Calculations on an In atom (bonded to 6 O at 2.05 to 2.33 Å; 4.0 Å from the defect's centre; 1.7 Å into the amorphous InGaZnO4 from the interface) at N on O's site with added H (charge +5; spin moment 1 μB; 0.9 Å into the amorphous InGaZnO4 from the interface) in a stack of amorphous InGaZnO4 with an amorphous SiO2 overlayer (model #2) with HSE06 ΔSCF (remark: atoms' shifts narrowly missed their lab check; one small model of the interface; the mean of any spin-split line; includes a wider rearrangement of the stack; an unsure alignment; atoms move off their sites) yield a XPS binding-energy shift of In 3d from the same atom's defect-free value of 1.25 eV.
With r²SCAN ΔSCF, we obtain for the nearest metal to an H on metal at an O vacancy holding two H (charge +2) in amorphous In-Zn oxide (In:Zn = 2:1) (remark: not checked against measurements; a learned potential made the glass; without the cell's charged background, about 0.2 eV higher per unit of positive charge; some sites include a lasting rearrangement of the glass) a ΔE_B(In 3d) relative to the In average in the defect-free film (mean of 6 sites where the atom is In) of -0.03 eV, a lower end of the range of In 3d binding-energy shifts ΔE_b at 6 In sites (zero at the In mean of the film without defects) of -0.33 eV and a ΔBE(In 3d) relative to the In mean in the defect-free film (max of 6 In sites) of 0.27 eV.
With HSE06 ΔSCF on r²SCAN geometries, we obtain for an In atom (neighbours O at 2.05, 2.09, 2.14, 2.18, 2.23 and 2.26 Å; nearest metal In at 3.06 Å; 2.78 Å from the defect) at interstitial H (charge +1; as a hydroxyl; nearest metals Zn at 2.5 Å, In at 2.7 Å, In at 2.8 Å, In at 2.8 Å and In at 3.4 Å) in non-crystalline In–Ga–Zn oxide with [In]:[Ga]:[Zn] = 10:1:1 (remark: not checked against measurements; a learned potential made the glass; without the cell's charged background, about 0.2 eV higher per unit of positive charge) an indium 3d core-level binding energy minus its mean value in the film without defects of -0.37 eV.
Calculations on an In atom (neighbours O at 2.07, 2.08, 2.17, 2.17 and 2.44 Å; nearest metal Ga at 3.00 Å) in non-crystalline In–Ga–Zn oxide with [In]:[Ga]:[Zn] = 4:1:1 (undefected host, quenched structure no. 6) with LAK ΔSCF on r²SCAN geometries (remark: not checked against measurements; a learned potential made the glass) yield an indium 3d core-level binding energy minus its mean value in the film without defects of 0.36 eV.
Calculations on an In atom (with a share of the trapped electrons; neighbours O at 2.05, 2.06 and 2.43 Å; nearest metal In at 2.91 Å; 2.26 Å from the defect) at an O vacancy (charge 0; the missing O was bonded to 3 In; nearest metals In at 2.3 Å, In at 2.3 Å, In at 2.4 Å, In at 2.8 Å and In at 3.2 Å) in non-crystalline In-Zn oxide of metal composition In:Zn = 5:1 with HSE06 ΔSCF on r²SCAN geometries (remark: not checked against measurements; a learned potential made the glass) yield an indium 3d core-level binding energy minus its mean value in the film without defects of 0.03 eV.
Calculations on an In atom (with a share of the trapped electrons; neighbours O at 2.05, 2.22, 2.23, 2.39 and 2.42 Å; nearest metal In at 2.95 Å; 4.48 Å from the defect) at interstitial H (charge -1; as a hydroxyl; nearest metals Ga at 2.3 Å, In at 2.7 Å, In at 2.8 Å, In at 2.9 Å and In at 3.1 Å) in non-crystalline In-Ga oxide of metal composition In:Ga = 3:1 with HSE06 ΔSCF on r²SCAN geometries (remark: not checked against measurements; a learned potential made the glass; metals trap two of the electrons, and in HSE06 such forms are almost never as stable as charge +1; includes a lasting rearrangement of the glass; without the cell's charged background, about 0.2 eV higher per unit of positive charge) yield an indium 3d core-level binding energy minus its mean value in the film without defects of -0.16 eV.
With HSE06 ΔSCF on r²SCAN geometries, we obtain for a phosphorus vacancy defect paired with magnesium at the indium position in zinc-blende InP (F-43m) (charge 0, atom: In with 3 P at 2.60 to 2.66 Å and 1 In at 3.23 Å, 2.1 Å from the defect) (remark: such values missed their lab check, which had only other elements; one k-point can split like atoms by about 0.3 eV) an In 3d binding energy shift with respect to the pristine bulk of 0.01 eV.
Calculations on an In atom (bonded to 1 H at 1.80 Å and 4 O at 2.11 to 2.17 Å; bonded to the added H; 1.8 Å into the amorphous InGaZn4O7 from the interface) at an O vacancy with added 2 H (charge +2; 1.4 Å into the amorphous InGaZn4O7 from the interface) in a stack of amorphous HfO2 on an amorphous InGaZn4O7 substrate with r²SCAN ΔSCF on HSE06 geometries (remark: atoms' shifts narrowly missed their lab check; one small model of the interface; includes a wider rearrangement of the stack; atoms move off their sites) yield a XPS binding-energy shift of In 3d from the same atom's defect-free value of 0.03 eV.
Calculations on an In atom (neighbours O at 2.07, 2.14, 2.14 and 2.21 Å; H at 1.84 Å; nearest metal Ga at 2.98 Å; 1.84 Å from the defect) at interstitial H (charge -1; as H on metal; nearest metals In at 1.8 Å, In at 2.3 Å, Ga at 2.4 Å, Ga at 2.7 Å and Ga at 3.1 Å) in non-crystalline In–Ga–Zn oxide with [In]:[Ga]:[Zn] = 1:3:2 with LAK ΔSCF on r²SCAN geometries (remark: not checked against measurements; a learned potential made the glass; usually not the lowest form at this charge; includes a lasting rearrangement of the glass; without the cell's charged background, about 0.2 eV higher per unit of positive charge) yield an indium 3d core-level binding energy minus its mean value in the film without defects of -0.16 eV.
With r²SCAN ΔSCF, we obtain for an In atom (neighbours O at 2.06, 2.10, 2.14, 2.14 and 2.18 Å; nearest metal Zn at 3.01 Å) in non-crystalline In–Ga–Zn oxide with [In]:[Ga]:[Zn] = 1:3:6 (undefected host, quenched structure no. 7) (remark: not checked against measurements; a learned potential made the glass) an indium 3d core-level binding energy minus its mean value in the film without defects of 0.01 eV.
Calculations on an In atom (with a share of the trapped electrons; neighbours O at 2.26, 2.32, 2.33 and 2.51 Å; nearest metal Zn at 2.93 Å; 1.63 Å from the defect) at an O vacancy (charge 0; the missing O was bonded to 1 In, 1 Ga and 1 Zn; nearest metals Zn at 1.5 Å, In at 1.6 Å, Ga at 2.6 Å, Ga at 3.3 Å and In at 3.7 Å) in a-InGaZnO4 cooled at a rate of 3 × 10¹² K/s with LAK ΔSCF on r²SCAN geometries (remark: not checked against measurements; a learned potential made the glass) yield an indium 3d core-level binding energy minus its mean value in the film without defects of -0.23 eV.
Calculations on an In atom (neighbours O at 2.05, 2.11, 2.12, 2.19, 2.20 and 2.38 Å; nearest metal In at 3.07 Å) in non-crystalline In-Ga oxide of metal composition In:Ga = 1:2 (undefected host, quenched structure no. 4) with LAK ΔSCF on r²SCAN geometries (remark: not checked against measurements; a learned potential made the glass) yield an indium 3d core-level binding energy minus its mean value in the film without defects of -0.40 eV.